{"compound": "tantalum niobium silicide (Ta5Nb3Si6)", "space_group": "Amm2", "method": "optB88-vdW", "density of electronic states g(E) within roughly 0.4 eV on either side of the Fermi level [states/eV per atom]": 0.530}
{"compound": "BaO9PbSr2Zr2", "space_group": "P3m1", "method": "DFT-r2SCAN", "E_f [eV/atom]": -3.0}
{"compound": "intermetallic TaPt", "system": "(110) thin film, film thickness ca. 9 Å, Miller–Bravais indices {11-22} in the hexagonal parent, Pd substitution at the outermost Pt positions", "method": "HSE12", "work function [eV]": 4.3}
{"compound": "cesium lead bismuth chloride (CsPbBiCl6)", "space_group": "P312", "method": "DFT-HSE06", "cell length a [Å]": 7.413, "lattice constant c [Å]": 7.582, "D_calc [g cm⁻³]": 3.505, "mean nearest-neighbor separation [Å]": 2.839, "minimum interatomic distance [Å]": 2.727}